Simulation summary

PBEsol on r²SCAN+rVV10 geometries gives a free-standing HfO$_2$ slab (parent phase: monoclinic P21/c, orientation: ($\bar{1}$11), cation layers: 8) (no adsorbates) (remark: not checked against measurements) a surface energy (mean of both faces) of 1.2 J/m^2, a relative energy with the bulk monoclinic (P21/c) phase set to zero of 199.9 meV per cation and an absolute value of the vacuum-level discontinuity across the film of 0.00 eV.
LDA on r²SCAN+rVV10 geometries gives a free-standing Hf$_{0.5}$Zr$_{0.5}$O$_2$ slab (parent phase: monoclinic P21/c, orientation: (010), cation layers: 6) (layered Hf/Zr ordering, 4 adsorbed H$_2$O per face, 27 Å² surface cell) (remark: the same calculation in r2SCAN+rVV10 missed its lab check) a surface energy (mean of both faces, relative to the crystal and free H2O at 0 K) of -1.8 J/m^2 and an E$_{ads}$ per H$_2$O on the clean slab (negative if exothermic) of -1.424 eV.
r²SCAN on r²SCAN+rVV10 geometries predicts that a free-standing (101) slab of polar orthorhombic (Pca21) ZrO$_2$ with 8 cation layers (polar axis ∥ c, H$_2$O adsorbed on both sides (1 per side per 37 Å² cell), the positive side losing 1 H⁺ per cell to the negative side) (remark: not checked against measurements) has a surface energy (mean of both faces, relative to the crystal and free H2O at 0 K) of 0.8 J/m^2, a total energy referenced to the bulk monoclinic (P21/c) crystal and isolated H$_2$O molecules at T = 0 K of 295.6 meV per cation, an energy of the parent bulk crystal relative to the bulk monoclinic (P21/c) phase of 50.0 meV per cation and a change in total energy per cell when the adsorbate-free film takes up H$_2$O (negative if stabilizing) of -4.870 eV.